First-principles data

Q: What does HSE give for silicon in an interstitial position in ZrHfO<sub>4</sub> (P2<sub>1</sub>) (an ordered alloy) (remark: a lower state may be missing; a further charge may be stable; the guest may have taken a host atom's site; this method missed its lab check)?
A: The lowest stable charge is -4 e.

Task: estimate the r²SCAN+rVV10 with HSE06 band edges result for gallium substituting for tungsten in tungstenite (WS<sub>2</sub>) (P6<sub>3</sub>/mmc) (remark: this method missed its lab check).
Answer: lowest stable charge -2 e